First-principles data

| Crystal | System | Method | Remark | Result |
|---|---|---|---|---|
| the reaction CCHO* → HCO* + C* on Ru(0001) | - | harmonic transition-state theory on RPBE//rev-vdW-DF2 | - | log10(k_f/s⁻¹) at 200 °C 7.3; log10(k_f/s⁻¹) at 300 °C 8.3; log10(k_f/s⁻¹) at 400 °C 9.0; log10 of the backward rate constant in site⁻¹ s⁻¹ at 300 °C and unit coverages 7.9 |
| reaction MoCp(CO)* → Mo(Cp)* + CO* on Mo(111) | - | harmonic transition-state theory on rev-vdW-DF2 | this method missed its lab check on barriers | log10(k_f/s⁻¹) at 200 °C 11.6; log10(k_f/s⁻¹) at 300 °C 11.9; log10(k_f/s⁻¹) at 400 °C 12.1; log10 of the backward rate constant in site⁻¹ s⁻¹ at 300 °C and unit coverages 6.8 |
| reaction Rh(acac)(CO)2* → Rh(acac)(CO)* + CO* on Rh(111) precovered with 5.7 NH per nm² | 1.57 nm² cell, acac: acetylacetonate | harmonic transition-state theory on RPBE//rev-vdW-DF2 | may be too fast, as any rise to the separated fragments isn't counted | log10(k_f/s⁻¹) at 200 °C 9.8; log10(k_f/s⁻¹) at 300 °C 10.4; log10(k_f/s⁻¹) at 400 °C 10.8; log10(s_r) at 300 °C, with s_r the reactive sticking coefficient without blocking by the layer -7.2 |